First-principles data

Task: estimate the PBEsol+SOC result for MgPtCuSn [F-43m].
Answer: softest optical mode frequency at q = 0 (negative if unstable) 75.62 cm⁻¹

Task: estimate the PET-OMat-S (machine-learned potential) result for ordered HgSe₀.₅S₀.₅ [C2/m] (at the lattice parameters of Pb₂SeS).
Answer: softest optical mode frequency at q = 0 (negative if unstable) -62.73 cm⁻¹